DFT results

Heusler Ru2NbAl, hole-type charge carriers | r2SCAN with spin–orbit coupling (remark: The undoped crystal's own electrons and holes change the coefficient by 10 μV/K or more up to 10²⁰ per cm³ at 300 K, up to 10²⁰ at 600 K and up to 10²⁰ at 900 K, and the second set's often at heavier doping and lower temperature too. Those values hang on the overlap, and on giving electrons and holes the same relaxation time. HSE06 gives these bands a gap of 0.19 eV) | (PF/τ)_max (300 K) 9.6 ×10¹⁰ W/(m K² s) | (PF/τ)_max (600 K) 36 ×10¹⁰ W/(m K² s) | (PF/τ)_max (900 K) 68 ×10¹⁰ W/(m K² s)